[HSEsol] ScZnAlO4 (R3m, No. 160), (11-20) slab, 8.0 Å film: electron affinity (EA) = 2.23 eV
[HSE06@PBE] zincite (ZnO), (10-10) slab, 8.4 Å film: electron affinity (EA) = 4.66 eV [lab value: electron affinity 4.6 eV (single crystal, (10-10) face, sputtered and annealed, extrapolated to time zero after annealing, ARUPS)]
[PBE+D3(BJ)] Sn4S5Se3 (Pm, No. 6), two-dimensional (2D) nanosheet, 2 layers (remark: doubtful): electron affinity (EA) = 5.16 eV
[PBE] NaBiO2 (P2_1/m, No. 11), (001) slab, 6.5 Å film (remark: doubtful: the cells may differ in a second way, such as a distortion that only some of them made, so their differences needn't come from the stated change): electron affinity (EA) = 2.16 eV
[PBEsol] Sc2InN3 (Immm, No. 71), (001) slab, 19.2 Å film: electron affinity (EA) = 3.30 eV
[HSE06] zinc-blende GaP, (110) slab, 9.6 Å film: electron affinity (EA) = 4.22 eV [lab value: electron affinity 3.45 eV (single crystal, (110) face, cleaved surface, approximate preliminary value, photoemission)]
[HSE06@PBE] GaAlN2 (P3m1), (11-20) surface, 7.9 Å film: electron affinity (EA) = 3.28 eV
[rev-vdW-DF2] wurtzite SiGe (P63mc), (11-20) surface, 5.9 Å film, hydrogen-capped: electron affinity (EA) = 2.96 eV
[PBE] LiAg3Br4 (C2/m, No. 12), (010) slab, 8.2 Å film: electron affinity (EA) = 3.98 eV
[PBEsol] Ge3H, sheet, with Cl for the outermost H: electron affinity (EA) = 5.58 eV
[PBE+D3(BJ)] WMoSe3Te (Pmc2_1, No. 26), two-dimensional (2D) nanosheet, 1 layer (remark: doubtful): electron affinity (EA) = 3.85 eV
[PBEsol] chalcopyrite CdGeAs2 (I-42d, No. 122), (110) slab, 12.6 Å film: electron affinity (EA) = 4.41 eV
[PBE] hexagonal ZnS, (10-10) slab, 13.3 Å film: electron affinity (EA) = 3.82 eV [lab value: ZnS (zincblende, F-43m): electron affinity 3.9 eV]
[LDA] Ge2SeTe (Cm, No. 8), (010) slab, 6.1 Å film: electron affinity (EA) = 4.55 eV
[AM05] Li2PdO2 (Immm, No. 71), (010) slab, 5.7 Å film: electron affinity (EA) = 3.31 eV
[PBEsol] tetragonal WO3 (P4/ncc, No. 130), (100) slab, 7.9 Å film: electron affinity (EA) = 6.67 eV [lab value: WO3 (P21/c): electron affinity 6.4 eV]